Computed values

As measured, the (110) surface of GaAs (F-43m) has a surface energy of 0.76 J/m² ((110) face, fracture surface energy). With DFT-r2SCAN, we obtain for the zincblende gallium(III) arsenide (110) surface (F-43m) (4.1 Å film) (remark: doubtful: it includes the strain energy of another functional's geometry) a surface energy of 0.6 J m-2.
With r2SCAN+rVV10, we obtain for SnBiSbTe4 (R3m) a computed direct gap Eg,dir of 0.545 eV.
With DFT-PBEsol, we obtain for the (100) surface of MgZn4O5 (I-4) (7.2 Å film) an ionization potential of 6.0 eV.
With PET-OMAD-S (machine-learned potential), we obtain for the Mg2AsI (11-20) surface (R3m) (4.4 Å film) a surface energy of 0.3 J m-2.